## LaNiIn3 in I-4m2
rMS-RPBEl results
electronic density of states near the Fermi level (within about 0.2 eV): 0.627 states/eV per atom